First-principles data

crystal; space group; system; method; result
HfO2; Pca21; C on O's site, on the O site with 4 Hf neighbours at a mean 2.18 Å, net spin 1 μB at charge -1 and 0 μB at charge -2; r2SCAN; "mass-weighted displacement ΔQ between the charge states (-1/-2) 2.97 amu^½ Å; largest displacement of an atom between the charge states (-1/-2) 0.11 Å"
carbon (C); Fd-3m, cubic; Si–vacancy pair, spin-polarized, total moment 1 μB at charge state +1 and 2 μB at charge state 0; HISS; "mass-weighted displacement ΔQ between the charge states (+1/0) 0.48 amu^½ Å; largest displacement of an atom between the charge states (+1/0) 0.07 Å"